tetragonal titanium dihydride
functional: r2SCAN
single-crystal elastic constant C13: 116.8 GPa
single-crystal elastic constant C33: 185.5 GPa
single-crystal elastic constant C44: 19.82 GPa
free-carrier plasma energy averaged over all directions: 3.247 eV
ab-plane unscreened plasma frequency: 3.182 eV
Drude plasma energy ħω_p along the c axis: 3.374 eV

Nb2CN in P4/mmm
functional: PBEsol
remark: doubtful
single-crystal elastic constant C13: 141.5 GPa

chalcopyrite lithium gallium telluride
functional: PBEsol
single-crystal elastic constant C13: 25.91 GPa
single-crystal elastic constant C33: 41.49 GPa
single-crystal elastic constant C44: 18.39 GPa
Poisson's ratio νH in the Hill approximation: 0.316
polycrystalline P-wave velocity: 3.133 km s⁻¹
vt (polycrystal): 1.626 km s⁻¹

WAs in I41md
functional: PBEsol
single-crystal elastic constant C13: 171.5 GPa
single-crystal elastic constant C33: 270.1 GPa
single-crystal elastic constant C44: 80.48 GPa
Poisson's ratio νH in the Hill approximation: 0.326
polycrystalline P-wave velocity: 5.026 km s⁻¹
vt (polycrystal): 2.552 km s⁻¹

CsAu3Se2 in P-3m1
functional: PBEsol
single-crystal elastic constant C13: 11.04 GPa
single-crystal elastic constant C33: 11.65 GPa
single-crystal elastic constant C44: 11.27 GPa
Poisson's ratio νH in the Hill approximation: 0.296
polycrystalline P-wave velocity: 1.617 km s⁻¹
vt (polycrystal): 0.870 km s⁻¹

MgGeO2 in R-3m
functional: PBEsol
single-crystal elastic constant C13: 96.36 GPa
single-crystal elastic constant C33: 277.9 GPa
single-crystal elastic constant C44: 54.10 GPa
Poisson's ratio νH in the Hill approximation: 0.300
polycrystalline P-wave velocity: 6.818 km s⁻¹
vt (polycrystal): 3.645 km s⁻¹

lithium carbodiimide in I4/mmm, under 3 GPa pressure
functional: PBEsol
single-crystal elastic constant C13: 57.69 GPa
single-crystal elastic constant C33: 167.0 GPa
single-crystal elastic constant C44: 1.58 GPa
Poisson's ratio νH in the Hill approximation: 0.421

InScN2 in R-3m
functional: PBE
single-crystal elastic constant C13: 88.09 GPa
single-crystal elastic constant C33: 338.1 GPa
single-crystal elastic constant C44: 76.02 GPa
Poisson's ratio νH in the Hill approximation: 0.264
polycrystalline P-wave velocity: 7.030 km s⁻¹
vt (polycrystal): 3.980 km s⁻¹